First-principles data

| formula | space group | method | remark | elastic Debye temperature [K] | experimental value |
|---|---|---|---|---|---|
| BaFeAsO6 | P312 | DFT-PBEsol | not the ground state | 432.1 | - |
| hcp ruthenium | P63/mmc | DFT-PBEsol | - | 583.0 | Debye temperature = 580 K (A3) |